PET-MAD-S 1.6 (machine-learned potential) run on D019 titanium trialuminide, neutral He_i defect, in the aluminum-rich limit, using a cell of 48 atoms finished: formation energy = 3.33 eV
revTPSS run on Mg3InAlN4 in Cc, neutral N vacancy (next to 2 Al and 3 Mg), 36-atom cell, from the pure elements (remark: doubtful: it includes the strain energy of another functional's geometry) finished: formation energy = 4.21 eV
AM05 run on ordered AgGa0.5Al0.5Se2 in I-4, neutral Ag_Ga defect, 32-atom simulation cell, with respect to the elemental phases (remark: doubtful: it includes the strain energy of another functional's geometry) finished: formation energy = 2.42 eV
HSE run on SnZnNbTi in Pmmm, neutral Sn_Zn defect, 32-atom simulation cell, with respect to the elemental phases (remark: doubtful: it includes the strain energy of another functional's geometry) finished: formation energy = 0.64 eV
r2SCAN+SOC run on Pd4Sr3Sb4 in Immm, neutral V_Pd defect (3-fold site), 33-atom simulation cell, with respect to the elemental phases (remark: doubtful: it includes the strain energy of another functional's geometry) finished: formation energy = 1.01 eV
HSE run on Li5HF4 in R-3m, neutral V_Li defect (site 2 of 3), 40-atom simulation cell, with respect to the elemental phases (remark: doubtful: it includes the strain energy of another functional's geometry) finished: formation energy = 4.32 eV
MACE-MPA-0 (machine-learned potential) run on SrScPO in Pmc21, neutral O interstitial, 32-atom cell, from the pure elements finished: formation energy = -2.84 eV
MACE-MPA-0 (machine-learned potential) run on Ni2Fe in P-62m, neutral H_i defect, in the iron-rich limit, using a cell of 27 atoms finished: formation energy = 0.01 eV
r2SCAN+SOC run on Zn3RuZr2 in R-3m, neutral V_Zn defect, 24-atom simulation cell, with respect to the elemental phases finished: formation energy = 2.13 eV
rVV10 run on HgCa2I4 in R-3m, neutral V_Hg defect, 28-atom simulation cell, with respect to the elemental phases finished: formation energy = 0.02 eV
GGA-PBEsol run on SnGe3Se8 in C2, neutral Ge vacancy (site 2 of 2), 36-atom cell, from the pure elements finished: formation energy = 1.96 eV
GGA-PBEsol run on CaCu2Ga3 in P6/mmm, neutral Ga-on-Cu antisite, 36-atom cell, from the pure elements finished: formation energy = 0.50 eV